Computed values

With r2SCAN+rVV10, we obtain for non-crystalline Ta26.3Y3.2O70.5 (remark: a learned potential made the glass) a density d of 7.34 g/cm³.

With HSE06, we obtain for a Ti substitutional on Mg (Ti_Mg) in non-crystalline Al2MgO4 (remark: this method failed its lab check; a learned potential made the glass) a σ[ε(+2/+1)] over sites, level referenced to the VBM of 0.23 eV and a σ[ε(+1/0)] over sites, level referenced to the VBM of 0.21 eV.